Crystal; Symmetry; Case; Theory; Remark; Result
tetragonal Ga2Al4P3Sb3; P-4m2, No. 115; -; HSE06; doubtful: differences from other cells or methods may come from unequal k-meshes, smearings or other settings; "calculated widest band gap in the vicinity of the Fermi level 1.136 eV; calculated ε(lowest unoccupied) − ε(highest occupied) 1.136 eV"
Zr2C; -; (001) film, about 9 Å thick, with Ti for the outermost Zr; PBEsol; -; "average nearest-neighbour interatomic distance 2.164 Å; geometric thickness (center to center of the outermost atoms) 6.814 Å; nearest-neighbour separation between a substitutional atom and the host film 2.087 Å"
Ba3Lu4O9; R32; -; BEEF-vdW; -; electron effective mass m* 0.52 mₑ
monoclinic Pt7PdGe3Si5; Pm, No. 6; neutral V_Pt defect (next to 4 Ge, 4 Pt and 2 Si), 32-site supercell; r2SCAN; -; "average outward relaxation of the first-neighbor shell around the defect -0.093 Å; maximum atomic displacement in the host lattice 0.267 Å"
monoclinic HfSnS4; C2/m, No. 12; neutral Hf_i defect, 36-site supercell; optB88-vdW; -; calculated ε(lowest unoccupied) − ε(highest occupied) 0.000 eV
LaV6Sn6; P6/mmm; -; BLYP; doubtful: it includes the strain energy of another functional's geometry; formation enthalpy 0.09 eV/atom
tetragonal LaRhPdGa2; I-4m2, No. 119; Si_Ga defect, on 1 of 10 sublattice sites; HSE06; -; electronic DOS in a window of about ±0.4 eV centered on the Fermi energy 0.458 states/eV per atom
tetragonal Y4ZnAl3; P4/mmm, No. 123; Hf_Y defect (next to 4 Al and 4 Zn), 6.25% Hf-doped; r2SCAN; -; electronic DOS in a window of about ±0.4 eV centered on the Fermi energy 0.559 states/eV per atom
AlNbO4; P21212; (010) surface, 4.9 Å film; TASK; -; electron affinity χ 2.94 eV
Ta3MoSi2; Fmm2; (110) surface, 6.5 Å film; LDA; -; work function Φ 4.13 eV
rhombohedral Mg3MoO6; R-3, No. 148; neutral H_i defect, 40-site supercell; PBEsol; -; net spin magnetic moment per cell 1 Bohr magnetons
SrLaZn2Si2; P-3m1; -; TASK; -; electronic DOS in a window of about ±0.2 eV centered on the Fermi energy 0.319 states/eV per atom
monoclinic NiCu(001) surface; C2/m, No. 12; 17.0-Å-thick slab; PBEsol; -; work function Φ 4.70 eV
B2 CoGa; Pm-3m, No. 221; Ca_Ga defect, 6.25% Ca-doped; HSE06; -; electronic DOS in a window of about ±0.4 eV centered on the Fermi energy 0.267 states/eV per atom
RhGaSe3; -; nanosheet; r2SCAN+D3(BJ); -; electron affinity χ 4.71 eV
monoclinic Y2PdGa; P2_1/m, No. 11; neutral V_Y defect (next to 4 Ga and 3 Pd), 32-site supercell; r2SCAN; -; electronic DOS in a window of about ±0.4 eV centered on the Fermi energy 0.663 states/eV per atom
orthorhombic MgZn3SeTe3; Pmm2, No. 25; -; HSEsol; doubtful; harmonic average of the effective mass of holes over crystal directions 0.405 mₑ
orthorhombic HfIn2(010) surface; Cmmm, No. 65; 20.2-Å-thick slab; AM05; doubtful: it includes the strain energy of another functional's geometry; surface energy γ 1.32 J/m^2
Ga2TeS; -; Ge_Ga defect (next to 1 Ga, 1 S and 2 Te) in a sheet, on 1 of 16 sublattice sites; HSE06; doubtful: it includes the strain energy of another functional's geometry; ΔE_sub 1.96 eV
rhombohedral BaPdAg2In4(10-10) surface; R-3m, No. 166; 5.4-Å-thick slab; HSE06; -; electronic DOS in a window of about ±0.2 eV centered on the Fermi energy 0.371 states/eV per atom
Ga2AlAs3; P31m; (10-10) surface, 12.0 Å film; PBEsol; -; electron affinity χ 4.05 eV
monoclinic AgH3NBr; P2_1/m, No. 11; Hg_Ag defect, on 1 of 8 sublattice sites; DD-PBE0; -; "calculated ε(lowest unoccupied) − ε(highest occupied) 1.886 eV; net spin magnetic moment per cell 1 Bohr magnetons; largest local spin magnetic moment μ_spin 0.252 Bohr magnetons"
CsCl-type ScZn(110) surface; -; 11.7-Å-thick slab; WC; doubtful: it includes the strain energy of another functional's geometry; surface energy γ 1.43 J/m^2
tetragonal Y5PtAu4(110) surface; P4/mmm, No. 123; 10.0-Å-thick slab; MACE-MPA-0 (machine-learned potential); -; surface energy γ 0.83 J/m^2